Simulation summary

## Zr4Zn (I4/m)
r2SCAN results
interband imaginary permittivity ε″ at 3 eV: 15
interband imaginary permittivity ε″ at 5 eV: 7.0

## intermetallic LaPd$_2$Al$_{10}$ (Fmmm)
r2SCAN results
interband imaginary permittivity ε″ at 3 eV: 15
interband imaginary permittivity ε″ at 5 eV: 6.5

## intermetallic Rh$_3$IrPt$_4$ (C2/m)
r2SCAN results
interband imaginary permittivity ε″ at 0.5 eV: 189
interband imaginary permittivity ε″ at 0.75 eV: 89
interband imaginary permittivity ε″ at 1 eV: 55
interband imaginary permittivity ε″ at 1.25 eV: 43
interband imaginary permittivity ε″ at 1.5 eV: 39
interband imaginary permittivity ε″ at 2 eV: 24

## intermetallic Ta$_6$Mo$_2$Rh (C2/m)
r2SCAN results
interband imaginary permittivity ε″ at 3 eV: 20
interband imaginary permittivity ε″ at 5 eV: 13

## HfMn4Ga (F-43m)
r2SCAN results
interband imaginary permittivity ε″ at 3 eV: 16
interband imaginary permittivity ε″ at 5 eV: 9.5

## lanthanum zinc germanide LaZnGe (P-6m2)
r2SCAN results
interband imaginary permittivity ε″ at 3 eV: 15
interband imaginary permittivity ε″ at 5 eV: 9.6

## intermetallic MgHfPd$_2$Bi$_2$ (I-42d)
r2SCAN results
interband imaginary permittivity ε″ at 3 eV: 21
interband imaginary permittivity ε″ at 5 eV: 8.5

## BaCaCuSi3 (Fmmm)
r2SCAN results
interband imaginary permittivity ε″ at 3 eV: 13
interband imaginary permittivity ε″ at 5 eV: 7.0